Calculated properties

Task: estimate the DFT (PBEsol) result for GePd₅RuSi₂ (Amm2).
Answer: lowest q = 0 optical phonon frequency ν_opt (minus sign if imaginary) 31.84 cm⁻¹